compound; symmetry; case; method; computed band gap [eV]; observed
ZrO2; P42/nmc; -; GGA-PBEsol; 4.0; band gap = 5.8 eV (tetragonal)
intermetallic Y₂FeAu; P4/mmm; -; HSE; 0.0; -
magnesium aluminum yttrium carbide (MgAlY₆C₂); P4/mmm; 1/1 superlattice; r²SCAN; 0.0; -
titanium nitride (TiN); P6̄2m; -; GGA-PBEsol; 0.0; TiN (phase not stated): band gap = 0 eV (metallic, no gap)
intermetallic Cu₂Al; Pnma; -; MS-B86bl; 0.0; -
intermetallic Mg₂LaSmCu₄; P6̄m2; 1/1 superlattice; HISS; 0.0; -
intermetallic V₃Cr₃Au₂; R32; 1/1 superlattice; PBEsol+DMFT; 0.0; -
intermetallic TaNbZn₄Tl₂; P4/mmm; 1/1 superlattice; HSE; 0.0; -
intermetallic Ta₃Ti₃WIr₅; Cmmm; 2/2 superlattice; r2SCAN+SOC; 0.0; -
RbKCu2C4; Pmmm; 2 + 2 superlattice; HSE; 3.2; -
gallium phosphide (GaP); P4₂/mnm; -; SCAN0; 2.6; GaP (zincblende, F-43m): band gap = 2.25 eV (300 K)
Lu₂La₂Si₂O; I4/mmm; -; HSE12s; 0.0; -
LaFI₂; -; 2D sheet, 180°-twisted bilayer, I-on-La stacking; LDA (VWN); 2.5; -
Cu₂SiGeAs₂S₂; R3m; 2/2 superlattice; GGA-PBEsol; 0.0; -
lanthanum iron ruthenium germanide (La₂FeRuGe₂); P4̄m2; 1/1 superlattice; HSE; 0.0; -
Sn₂Ni₂La₂SiGe; Amm2; 1/1 superlattice; r²SCAN; 0.0; -